crystal; space group; functional; result
Ti2AlSi3 (titanium aluminum silicide); Amm2, no. 38; r²SCAN; "interband contribution to ε2 at 0.5 eV 47; interband contribution to ε2 at 0.75 eV 32; interband contribution to ε2 at 1 eV 23; interband contribution to ε2 at 1.25 eV 24; interband contribution to ε2 at 1.5 eV 21; interband contribution to ε2 at 2 eV 22"
Y6Ni2Pt; Immm; r²SCAN; "interband contribution to ε2 at 3 eV 10; interband contribution to ε2 at 5 eV 6.1"
CoInSn; F-43m; r²SCAN; "interband contribution to ε2 at 3 eV 12; interband contribution to ε2 at 5 eV 11"
CoIrGa2; Fm-3m; r²SCAN; "interband contribution to ε2 at 3 eV 11; interband contribution to ε2 at 5 eV 6.9"
Ba4YBi3O12; Im-3m; r²SCAN; "interband contribution to ε2 at 0.5 eV 3.9; interband contribution to ε2 at 0.75 eV 1.3; interband contribution to ε2 at 1 eV 0.59; interband contribution to ε2 at 1.25 eV 0.48; interband contribution to ε2 at 1.5 eV 0.85; interband contribution to ε2 at 2 eV 1.8"
intermetallic Sc2Pt3Sn; P-3m1, no. 164; r²SCAN; "interband contribution to ε2 at 3 eV 8.5; interband contribution to ε2 at 5 eV 13"
Ti3CTe; Cmcm, no. 63; r²SCAN; "interband contribution to ε2 at 0.5 eV 76; interband contribution to ε2 at 0.75 eV 55; interband contribution to ε2 at 1 eV 36; interband contribution to ε2 at 1.25 eV 26; interband contribution to ε2 at 1.5 eV 22; interband contribution to ε2 at 2 eV 16"
Ti6AuAs2 (titanium gold arsenide); P-62m, no. 189; r²SCAN; "interband contribution to ε2 at 3 eV 17; interband contribution to ε2 at 5 eV 7.0"
intermetallic Sr3Pd2Al9; Immm, no. 71; r²SCAN; "interband contribution to ε2 at 0.5 eV 62; interband contribution to ε2 at 0.75 eV 50; interband contribution to ε2 at 1 eV 34; interband contribution to ε2 at 1.25 eV 32; interband contribution to ε2 at 1.5 eV 26; interband contribution to ε2 at 2 eV 20"
MoNiSi (molybdenum nickel silicide); P21/m, no. 11; r²SCAN; "interband contribution to ε2 at 0.5 eV 79; interband contribution to ε2 at 0.75 eV 51; interband contribution to ε2 at 1 eV 30; interband contribution to ε2 at 1.25 eV 24; interband contribution to ε2 at 1.5 eV 27; interband contribution to ε2 at 2 eV 23"
Zr2CuSb (zirconium copper antimonide); P21/m, no. 11; r²SCAN; "interband contribution to ε2 at 3 eV 13; interband contribution to ε2 at 5 eV 10"
intermetallic Sc3Pd; Immm, no. 71; r²SCAN; "interband contribution to ε2 at 0.5 eV 36; interband contribution to ε2 at 0.75 eV 42; interband contribution to ε2 at 1 eV 30; interband contribution to ε2 at 1.25 eV 19; interband contribution to ε2 at 1.5 eV 19; interband contribution to ε2 at 2 eV 15"
SrNi2Si (strontium nickel silicide); P63/mmc, no. 194; r²SCAN; "interband contribution to ε2 at 3 eV 7.0; interband contribution to ε2 at 5 eV 4.5"
ScMoB2 (scandium molybdenum boride); Amm2, no. 38; r²SCAN; "interband contribution to ε2 at 3 eV 18; interband contribution to ε2 at 5 eV 12"
intermetallic Y2PtIn8; P4/mmm, no. 123; r²SCAN; "interband contribution to ε2 at 3 eV 12; interband contribution to ε2 at 5 eV 6.2"
intermetallic Y2Pt3GaSn4; P-4m2, no. 115; r²SCAN; "interband contribution to ε2 at 3 eV 15; interband contribution to ε2 at 5 eV 7.8"